Simulation summary

Compound, Case, Functional, Remark, Result
a Si vacancy near the interface of SiO2 on the polar faces of 4H-SiC (model 4), "6.4 Å into the 4H-SiC from interface 2, the C face, (000-1), of 4H-SiC against SiO2, at a site bonded to 4 C", hybrid DFT (HSE06), one site in one model; this method missed its lab check, defect effective U parameter centered on charge state -2 0.36 eV; defect effective U parameter centered on charge state -3 0.46 eV
P on Si's site near the interface of SiO2 on Si3N4, "0.9 Å into the amorphous SiO2 from interface 2, at a site bonded to 1 N + 3 O", DFT (r2SCAN), one site in one model; the same calculation in HSE06 missed its lab check, defect effective U parameter centered on charge state 0 -0.14 eV
"N vacancy near the SiO2/GaN interface, polar faces of GaN", "in GaN, 3.2 Å from interface 2 (GaN (000-1), N face, against SiO2), 4 Ga neighbours", DFT (r2SCAN), one site in one model; not converged with the cell's size; the same calculation in HSE06 missed its lab check, defect effective U parameter centered on charge state +2 -0.10 eV; defect effective U parameter centered on charge state +1 2.11 eV
interstitial O in a non-crystalline In-Ga-Zn mixed oxide (In:Ga:Zn = 2:3:1 by moles of metal), "site hosting a peroxide anion at net defect charge 0, cation–O distances 1.97 Å (Ga), 2.33 and 2.57 Å (both In) for one atom, 2.28 and 2.43 Å (both In) for the other", HISS, "a learned potential made the glass; not checked against measurements, and a related check on crystals missed; a single hole may be bound too weakly; one site in one model", effective correlation energy U -0.25 eV